Simulation summary

At the HISS level, a (010) film of BiSb3Te6 (about 8 Å thick (on the ordered crystal's own axes)) shows an ionization energy of 5.33 eV.
According to mBEEF, a (11-20) slab of BiHgRbBr6 (P312) (t_film = 11.0 Å) has an ionization energy of 7.17 eV.
At the hybrid DFT (HSE06) level, a (001) slab of strontium chromate(VI) (SrCrO4) (I4_1/a) (t_film = 9.2 Å) shows an ionization energy of 8.10 eV.
At the DFT-PBEsol level, a (100) slab of NiCuSrF6 (C2) (t_film = 10.8 Å) shows an ionization energy of 6.13 eV.
At the MS-PBEl level, a (100) slab of GaIn4P2As3 (C2) (t_film = 18.7 Å) shows an ionization energy of 4.56 eV.
At the r²SCAN+D3(BJ) level, a (100) slab of In2CuAgSe4 (I-42m) (t_film = 14.8 Å) shows an ionization energy of 5.73 eV.
According to hybrid DFT (HSE06), a (100) slab of NiMg4O5 (C2/m) (t_film = 8.6 Å) has an ionization energy of 4.05 eV.
According to r²SCAN+rVV10, a (11-20) slab of CoSrAsO6 (P312) (t_film = 4.9 Å) has an ionization energy of 7.39 eV.